Simulation summary

| Crystal | Symmetry | System | Theory | Remark | Surface energy [J/m²] |
|---|---|---|---|---|---|
| orthorhombic TiMgAs₂O₈ | Cmm2 | (100) surface | r2SCAN | - | 0.58 |
| orthorhombic BiRbF₄ | Pnma | (111) surface, alternate slab termination | r2SCAN | - | 0.43 |
| cubic BiAgSe₂ | Fd3̄m | (100) surface | r2SCAN+rVV10 | perhaps lowered by a distortion | 0.67 |
| trigonal LaGeSbO₆ | P312 | (21̄1̄2) surface | r2SCAN | - | 1.14 |
| trigonal HfYN₂Cl | P3m1 | (011̄3) surface | r2SCAN | - | 0.73 |
| tetragonal SnGa₂MoTa₈ | P4₂/mmc | (201) surface | r2SCAN | - | 2.38 |
| hexagonal AlSrSi | P6̄m2 | (112̄2) surface | r2SCAN | - | 0.84 |
| BeGaAlO4 | Pnma | (121) surface | r2SCAN | - | 1.87 |
| orthorhombic GaZnIr | Fdd2 | (111) surface | r2SCAN | - | 1.55 |
| Pt3Ga7 | Im-3m | (321) surface | r2SCAN | - | 1.13 |
| rhombohedral SnTiF₆ | R3̄ | (112̄0) surface | r2SCAN | - | 0.14 |
| monoclinic Mo₂ZrN₄ | Cc | (221̄) surface | r2SCAN | may be polar | 2.64 |
| monoclinic W₂ZrO₈ | C2/c | (111̄) surface | r2SCAN | - | 0.74 |
| cubic In₅Cs₃Cl₁₂ | Im3̄m | (221) surface | r2SCAN+rVV10 | perhaps lowered by a distortion | 0.12 |
| tetragonal Ga₃InAs₄ | I4̄2m | (001) surface | r2SCAN+rVV10 | - | 1.00 |
| BaOs2Si2 | Pnma | (001) surface | r2SCAN | - | 1.03 |